K2Cr2NF5 in P4/mmm, No. 123 by r2SCAN+U → energy of formation -2.4 eV per atom
platinic bromide in I41/a, No. 88 by r2SCAN+rVV10 → net moment 0.0 μB per atom